Calculated properties

In3AlAs4 [P-43m, #215], ruthenium replacing indium, an ordered alloy / DD-RSH-CAM (remark: a lower state may be missing) / emission width at 300 K (hole capture at charge 0) 0.28 eV
bare (-111) surface of monoclinic HfO2, C atom (bonded to 2 H and C, and to Hf of the surface; one of 2 alike) of intact adsorbed C2H4, coverage 0.76 per nm² / HSE06 ΔSCF on r2SCAN+rVV10 geometries (remark: its lab check passed, but had no case like this) / core-level C 1s binding energy (from the vacuum level of the adsorbate-free surface, calibrated to one measured line) 290.20 eV